When Al4TeSeS2 (P3m1) is calculated with PBE+D3(BJ), the lowest Γ-point phonon frequency excluding acoustic modes (imaginary reported as negative) is 25.17 cm^-1.

When PbCdSSe (P4/mmm) is calculated with PBEsol, the lowest Γ-point phonon frequency excluding acoustic modes (imaginary reported as negative) is -46.32 cm^-1.